{"compound": "perovskite CaTiO3 with 1 Ca replaced by Na and 1 O by F in a supercell of 8 formula units", "system": "lowest in energy of the configurations tested, no applied stress, space group Pm, referred to pseudocubic axes a ≤ b ≤ c", "method": "r2SCAN+rVV10", "remark": "this method missed its lab check; the perovskite cell's tilts and polarity may come from its cation order; the cell is polar, so this may be a frozen ferroelectric's response; its force constants are noisier than usual", "polar soft-mode frequency ωSM along a [cm^-1]": 87, "ω_soft (E ∥ b) [cm^-1]": 62, "soft-mode frequency along the c axis [cm^-1]": 140, "proportion of the ionic dielectric response along a arising from the soft phonon": 0.71, "b-axis soft-mode contribution normalized to the b-axis ionic dielectric constant": 0.16, "ratio of the soft-mode dielectric strength to the ionic permittivity along c": 0.21}
{"compound": "Zr-substituted perovskite PbTiO3 (2 Zr on Ti sites per 8 formula units)", "system": "one special quasirandom structure relaxed to zero stress, space group P4mm, pseudocubic a ≤ b ≤ c", "method": "r2SCAN+rVV10", "remark": "this method missed its lab check; functionals give different forms of the perovskite cell; the cell is polar, so this may be a frozen ferroelectric's response", "polar soft-mode frequency ωSM along a [cm^-1]": 71, "ω_soft (E ∥ b) [cm^-1]": 71, "soft-mode frequency along the c axis [cm^-1]": 148, "proportion of the ionic dielectric response along a arising from the soft phonon": 0.22, "b-axis soft-mode contribution normalized to the b-axis ionic dielectric constant": 0.22, "ratio of the soft-mode dielectric strength to the ionic permittivity along c": 0.17}
{"compound": "rutile TiO2 supercell (8 formula units) containing 2 interstitial H plus 2 In substituting for Ti", "system": "zero-stress geometry in Pm, lowest-energy atomic arrangement found, directions of the perfect rutile cell, taking a ≤ b", "method": "GGA-PBEsol", "remark": "the same calculation in r2SCAN+rVV10 missed its lab check; the cell is polar, so this may be a frozen ferroelectric's response; undoped rutile TiO2 comes out much too soft", "polar soft-mode frequency ωSM along a [cm^-1]": 108, "ω_soft (E ∥ b) [cm^-1]": 108, "soft-mode frequency along the c axis [cm^-1]": 105, "proportion of the ionic dielectric response along a arising from the soft phonon": 0.25, "b-axis soft-mode contribution normalized to the b-axis ionic dielectric constant": 0.32, "ratio of the soft-mode dielectric strength to the ionic permittivity along c": 0.23}
{"compound": "Zn-substituted perovskite BaZrO3 (1 Zn on Ba sites per 8 formula units)", "system": "stress-free cell, P1, pseudocubic setting with a ≤ b ≤ c", "method": "LDA", "remark": "the same calculation in r2SCAN+rVV10 missed its lab check; the cell is polar, so this may be a frozen ferroelectric's response", "polar soft-mode frequency ωSM along a [cm^-1]": 228, "ω_soft (E ∥ b) [cm^-1]": 196, "soft-mode frequency along the c axis [cm^-1]": 206, "proportion of the ionic dielectric response along a arising from the soft phonon": 0.20, "b-axis soft-mode contribution normalized to the b-axis ionic dielectric constant": 0.17, "ratio of the soft-mode dielectric strength to the ionic permittivity along c": 0.12}